Sr₂BaF₆ in I4/mmm, tetragonal, S_F, site 4d at 0 0.5 0.25 by r2SCAN with HSE06 band edges (remark: further charges may be stable) -> PL FWHM (300 K, hole capture, initial charge -1) 0.67 eV
burpalite (ZrCaNa₂Si₂O₇F₂), N_O, site 4e at 0.13 0.65 0.84 by r2SCAN with HSE06 band edges -> FWHM at room temperature of the luminescence from electron capture by a centre of charge 0 0.87 eV
Nb₂Ba₄O₉ in P6₃/m, hexagonal, La_Ba, site 2b at 0 0 0 by r2SCAN with HSE06 band edges -> PL FWHM (300 K, hole capture, initial charge -3) 0.44 eV
1T-PtS2 in P-3m1, S vacancy by r2SCAN+rVV10 with HSE06 band edges -> PL FWHM (300 K, hole capture, initial charge -1) 0.22 eV
GaNdBaO₄ in P2₁2₁2₁, orthorhombic, V_O, site 4a at 0.24 0.45 0.3 by r2SCAN with HSE06 band edges (remark: further charges may be stable) -> PL FWHM (300 K, hole capture, initial charge 0) 0.65 eV
yttrium orthoaluminate perovskite, Mg_Y by r2SCAN with HSE06 band edges -> FWHM at room temperature of the luminescence from electron capture by a centre of charge 0 0.73 eV
Zn₂MgS₃ in Imm2, orthorhombic, Li_Mg by r2SCAN with HSE06 band edges (remark: further charges may be stable) -> FWHM at room temperature of the luminescence from electron capture by a centre of charge 0 0.43 eV
GeSb₄S₇ in P2₁/m, monoclinic, Sbᵢ by r2SCAN+rVV10 with HSE06 band edges (remark: further charges may be stable) -> PL FWHM (300 K, hole capture, initial charge -1) 0.28 eV
Al₂GaAs₃ in Cc, monoclinic, O_As, site 4a at 0.37 0.25 0.63 by r2SCAN with HSE06 band edges (remark: further charges may be stable) -> PL FWHM (300 K, hole capture, initial charge -1) 0.46 eV
Mg5Se4S in Immm, Mg vacancy, site 2a at 0 0 0 by r2SCAN with HSE06 band edges (remark: further charges may be stable) -> FWHM at room temperature of the luminescence from electron capture by a centre of charge -1 0.41 eV
Y2Se3 in Fddd, Y vacancy, site 16g at 0.12 0.12 0.38 by r2SCAN+rVV10 with HSE06 band edges (remark: further charges may be stable) -> FWHM at room temperature of the luminescence from electron capture by a centre of charge -2 0.35 eV
Dy2ZnS4 in Pnma, Ni on Zn's site by r2SCAN with HSE06 band edges -> PL FWHM (300 K, hole capture, initial charge -1) 0.41 eV
K₂GeSe₃ in P1̄, triclinic, As_Se, site 2i at 0.28 0.96 0.47 by r2SCAN+rVV10 with HSE06 band edges -> PL FWHM (300 K, hole capture, initial charge -1) 0.36 eV
Mg₃N₂ (magnesium nitride) in Ia3̄, cubic, vanadium incorporated on the Mg sublattice by r2SCAN with HSE06 band edges (remark: further charges may be stable) -> PL FWHM (300 K, hole capture, initial charge +2) 0.59 eV
AuBaSF in Cmme, orthorhombic, N_S by r2SCAN with HSE06 band edges -> PL FWHM (300 K, hole capture, initial charge -1) 0.36 eV
Bi₃B₅O₁₂ in Pnma, orthorhombic, Si_B, site 4c at 0.2 0.25 0.99 by r2SCAN+rVV10 with HSE06 band edges -> PL FWHM (300 K, hole capture, initial charge 0) 0.77 eV
LiScO₂ (lithium scandate) in I4₁/amd, tetragonal, F_O by r2SCAN with HSE06 band edges (remark: further charges may be stable) -> PL FWHM (300 K, hole capture, initial charge 0) 0.62 eV
Ca₆K₂Si₄O₁₅ in P2/c, monoclinic, F_O, site 4g at 0.29 0.49 0.99 by r2SCAN with HSE06 band edges -> PL FWHM (300 K, hole capture, initial charge -1) 0.82 eV
AlGa₂N₃ in Imm2, orthorhombic, V_Al by r2SCAN with HSE06 band edges -> FWHM at room temperature of the luminescence from electron capture by a centre of charge 0 0.39 eV
Li₈N₂Te in I4₁md, tetragonal, Si_N by r2SCAN with HSE06 band edges (remark: further charges may be stable) -> PL FWHM (300 K, hole capture, initial charge -1) 0.48 eV
Ruddlesden–Popper Sn₂Ba₃O₇, V_O, site 2b at 0 0 0.5 by r2SCAN with HSE06 band edges (remark: further charges may be stable) -> PL FWHM (300 K, hole capture, initial charge +1) 0.56 eV
ordered Sc₀.₂₅Ga₀.₇₅N in Cm, monoclinic, V_N, site 2a at 0.06 0 0.71 by r2SCAN with HSE06 band edges (remark: further charges may be stable) -> FWHM at room temperature of the luminescence from electron capture by a centre of charge +2 0.51 eV
β-silicon nitride in P6₃/m, hexagonal, C_N, site 2c at 1/3 2/3 0.25 by r2SCAN with HSE06 band edges -> FWHM at room temperature of the luminescence from electron capture by a centre of charge 0 0.66 eV
MgBi₂Se₄ in R3̄m, rhombohedral, Sn_Bi by r2SCAN+rVV10 with HSE06 band edges (remark: further charges may be stable) -> FWHM at room temperature of the luminescence from electron capture by a centre of charge 0 0.32 eV
Cd₂HgSe₂S in Cmc2₁, orthorhombic, Ni_Cd by r2SCAN+rVV10 with HSE06 band edges -> FWHM at room temperature of the luminescence from electron capture by a centre of charge +1 0.27 eV
NaBS₂O₈ in P2/c, monoclinic, V_O, site 4g at 0.33 0.34 0.81 by r2SCAN with HSE06 band edges (remark: further charges may be stable) -> FWHM at room temperature of the luminescence from electron capture by a centre of charge +2 1.21 eV
AgCsCl₂ in Cmcm, orthorhombic, V_Cs by r2SCAN+rVV10 with HSE06 band edges (remark: further charges may be stable) -> FWHM at room temperature of the luminescence from electron capture by a centre of charge 0 0.47 eV
ScAgS₂ in P3̄m1, trigonal, Mn_Sc by r2SCAN with HSE06 band edges -> FWHM at room temperature of the luminescence from electron capture by a centre of charge 0 0.37 eV
GaF3 in R-3c, S on F's site by r2SCAN with HSE06 band edges (remark: further charges may be stable) -> PL FWHM (300 K, hole capture, initial charge -1) 0.73 eV
GeS₂ (germanium disulfide) in I4̄2d, tetragonal, V_S by r2SCAN with HSE06 band edges -> PL FWHM (300 K, hole capture, initial charge -1) 0.43 eV
sulvanite Cu3NbS4 in P-43m, Cl on S's site by r2SCAN with HSE06 band edges -> PL FWHM (300 K, hole capture, initial charge 0) 0.28 eV
Cd5SeS4 in R3m, interstitial S by r2SCAN+rVV10 with HSE06 band edges -> FWHM at room temperature of the luminescence from electron capture by a centre of charge +1 0.35 eV